crystal & system & theory & remark & result \\
\hline
C DB (C3≡C•, central C on a top-layer Si site) near the SiO2/4H-SiC interface (polar faces, model 4) & 0.9 Å into the 4H-SiC from interface 1, the Si face, (0001), of 4H-SiC against SiO2, total charge 0, reaction: C• + HCl → C-Cl + H & HSE06 & one path at one site in one model; not checked against measurements & forward barrier 1.42 eV; reverse barrier 0.25 eV; reaction energy (final less initial state) 1.17 eV \\
a Si dangling bond (backed by two N and one O) near the interface of Si4O5N2 on Si(001) & 1.9 Å into the amorphous Si4O5N2 from interface 1, total charge 0, reaction: Si-H + HF → Si-F + H2 & r²SCAN+rVV10 & one path at one site in one model; not checked against measurements & forward barrier 1.61 eV; reverse barrier 2.67 eV; reaction energy (final less initial state) -1.06 eV \\
SiO2 on Si0.75Ge0.25(001) coherently strained to Si & Si dangling bond (backed by two Si and one Ge, a model of the Pb1 centre) near the interface, 1.0 Å into the Si0.75Ge0.25 from interface 1, total charge +1, reaction: Si-H + H in a bond of the channel → bare Si + H2 & HISS & one path at one site in one model; the H2 is bound to the site; the reactants have a lower arrangement; the same calculation in HSE06 missed its lab check & forward barrier 0.80 eV; reaction energy (final less initial state) 0.24 eV \\
near-interfacial V_O in an amorphous HfO2/In3GaZn2O8 bilayer, both layers amorphous & 6.3 Å into the amorphous In3GaZn2O8 from interface 2, total charge +2, reaction: H in the O vacancy + H on a nearby anion → the vacancy + H2 & r2SCAN & one path at one site in one model; not checked against measurements & forward barrier 1.43 eV \\
an O vacancy near the interface of amorphous SiO2 on amorphous InGaZnO4 & 1.3 Å into the amorphous InGaZnO4 from interface 1, total charge 0, reaction: the O vacancy + H2 → 2 H on its cations & r2SCAN & one path at one site in one model; not checked against measurements & forward barrier 0.62 eV; reverse barrier 0.84 eV; reaction energy (final less initial state) -0.22 eV \\
Si DB with three O nearest neighbours near the Si(001)/SiO2 interface (model #2) & 2.6 Å into the amorphous SiO2 from interface 1, total charge 0, reaction: among the atoms of Si• + HCl, a step that breaks H-Cl and Si-H and forms Si-H and Si-Cl & r2SCAN & one path at one site in one model; a more direct path may be much lower; not checked against measurements & forward barrier 1.22 eV; reverse barrier 0.71 eV \\
O vacancy near the interface of HfO2/SiO2 on the (001) surface of Si & 0.7 Å into the amorphous SiO2 from interface 1, the upper (001) face of Si against SiO2, total charge 0, reaction: Si-Si + HF → Si-F + H-Si & HSE06 & one path at one site in one model; an end point may not be fully relaxed; the path dips below its start; the reactants have a lower arrangement; not checked against measurements & forward barrier 1.16 eV; reaction energy (final less initial state) -1.67 eV \\
ordinary oxygen site in the vicinity of the interface of amorphous HfO2 on amorphous InGaZn4O7 & 3.1 Å into the amorphous HfO2 from interface 2, total charge +1, reaction: O-H → H on another O, sought towards the channel's middle & r2SCAN & one path at one site in one model; not checked against measurements & forward barrier 0.24 eV \\
Ge dangling bond back-bonded to two Ge and one O near the GeO2/Ge(001) interface & 0.9 Å into the Ge from interface 1, total charge -1, reaction: Ge-H + H in a bond of the channel → bare Ge + H2 & HSE06 & one path at one site in one model; the bonds that change differ from those named; not checked against measurements & forward barrier 0.84 eV; reverse barrier 1.16 eV; reaction energy (final less initial state) -0.32 eV \\
regular Si-O bond near the interface of HfO2/SiO2 on Si0.75Ge0.25(001) strained to Si & 0.5 Å into the amorphous SiO2 from interface 1, the upper (001) face of Si0.75Ge0.25 against SiO2, total charge 0, reaction: Si-O + H2O → Si-OH + H-O & HSE06 & one path at one site in one model; may include a change elsewhere in the stack; not checked against measurements & forward barrier 2.71 eV \\
near-interfacial V_O in an amorphous Al2O3/InGaZn4O7 bilayer, both layers amorphous & 0.2 Å into the amorphous InGaZn4O7 from interface 2, total charge +1, reaction: H in the O vacancy → the vacancy + H on a nearby anion & r2SCAN & one path at one site in one model; may include a change elsewhere in the stack; not checked against measurements & forward barrier 1.45 eV \\
As dangling bond with one As, one Ga and one In back-bond near the Al2O3/As-terminated In0.5Ga0.5As(001) interface & 1.3 Å into the In0.5Ga0.5As from interface 1, the upper As-terminated (001) face of In0.5Ga0.5As against Al2O3, total charge 0, reaction: As-H + HF → As-F + H2 & RPBE & one path at one site in one model; an end point may not be fully relaxed; more than one step, with one saddle converged; the path dips below its start; not checked against measurements & forward barrier 1.13 eV \\
N DB with two Si back bonds near the Si3N4/Al0.25Ga0.75N interfaces on the polar faces & 2.7 Å into the amorphous Si3N4 from interface 1, the metal face, (0001), of Al0.25Ga0.75N against Si3N4, total charge 0, reaction: N-H → bare N + H on a nearby anion & HISS & one path at one site in one model; not checked against measurements & forward barrier 1.15 eV; reverse barrier 0.31 eV; reaction energy (final less initial state) 0.84 eV \\